{"formula": "Sc2Fe3Ir", "sg": "R-3m", "xc": "HSE06 hybrid DFT", "remark": "doubtful", "shear modulus (Hill average) [GPa]": 78.67, "Young's modulus (Hill average) [GPa]": 197.0, "elastic constant C11 [GPa]": 222.7, "elastic constant C12 [GPa]": 79.70, "elastic constant C13 [GPa]": 83.38, "elastic constant C33 [GPa]": 256.0}
{"formula": "In5Al3As8", "sg": "R3m", "case": "on the lattice of In5Al3P8", "xc": "r2SCAN meta-GGA", "mean distance to the nearest neighbour [Å]": 2.459, "mean distance from the As site to its 4 nearest neighbours [Å]": 2.490}
{"formula": "LaHfNbO6", "sg": "P-31c", "xc": "DFT (PBEsol)", "remark": "without LO-TO splitting", "top optical phonon [cm⁻¹]": 708}
{"formula": "ZnCo3N", "sg": "Pm-3m", "xc": "r2SCAN meta-GGA", "volume [Å³ per atom]": 10}